{"formula": "Ni2AuIn2", "sg": "P3m1", "case": "Cd substituting for Au (6-fold site), 1 in 6", "xc": "DFT-r2SCAN", "a-axis lattice constant [Å]": 4.323, "cell length c [Å]": 10.52, "average distance from the impurity site to the 6 nearest atoms [Å]": 2.640, "ΔV_atom/V_atom [%]": 0.523}
{"formula": "Pb2SnBr6", "sg": "No. 166", "xc": "r2SCAN+rVV10", "a-axis lattice constant [Å]": 4.374, "cell length c [Å]": 56.48}